{"compound": "bare Mo(110)", "system": "surface Mo atom (bonded to 10 Mo, and to C and Pt of the adsorbate; level with the adsorbate-free surface's top heavy atom) beside intact adsorbed Pt(MeCp)Me3, coverage 0.89 per nm²", "method": "r2SCAN+rVV10", "remark": "partly dissociated, with a bond stretched by over 18%", "shortest bond length Mo-Mo [Å]": 2.62, "longest bond length Mo-Mo [Å]": 3.34, "bond length Mo-C (to the adsorbate) [Å]": 2.54, "bond length Mo-Pt (to the adsorbate) [Å]": 2.70}